DFT results

* Y2LiSi2 in P4/mbm: GGA-PBE crystallographic density Dx 3.73 g/cm3, decomposition energy ΔEd (compound minus competing phases) 48 meV per atom, crystal binding energy relative to isolated atoms 4.49 eV atom⁻¹, DOS(EF) 0.63 per eV per atom
* NiCu2O4 in Pmma: r2SCAN meta-GGA crystallographic density Dx 6.05 g/cm3, decomposition energy ΔEd (compound minus competing phases) 82 meV per atom, crystal binding energy relative to isolated atoms 4.16 eV atom⁻¹, DOS(EF) 0.47 per eV per atom
* Ca2Fe2O5 in Ima2: r²SCAN+U crystallographic density Dx 4.04 g/cm3, decomposition energy ΔEd (compound minus competing phases) -14 meV per atom; vs expt.: Ca2Fe2O5 (Pnma): density = 3.98 g/cm³
* Y2Mn3Ru in R-3m: r2SCAN meta-GGA crystallographic density Dx 6.56 g/cm3, crystal binding energy relative to isolated atoms 4.23 eV atom⁻¹, DOS(EF) 0.68 per eV per atom
* PbNa2Cl4 in P4/mmm: r²SCAN+rVV10 crystallographic density Dx 3.55 g/cm3, decomposition energy ΔEd (compound minus competing phases) 109 meV per atom, crystal binding energy relative to isolated atoms 3.26 eV atom⁻¹
* paraelectric SbSI in Pnma: r²SCAN+D4 crystallographic density Dx 5.08 g/cm3, decomposition energy ΔEd (compound minus competing phases) -33 meV per atom; vs expt.: density = 5.33 g/cm³ (308 K, X-ray)
* NaPt6Zn4In in I4/mmm: r2SCAN meta-GGA crystallographic density Dx 14.46 g/cm3, crystal binding energy relative to isolated atoms 4.19 eV atom⁻¹, DOS(EF) 0.223 per eV per atom
* Ti2N2IBr in Pmmn: rev-vdW-DF2 crystallographic density Dx 4.67 g/cm3, decomposition energy ΔEd (compound minus competing phases) 17 meV per atom, DOS(EF) 0.09 per eV per atom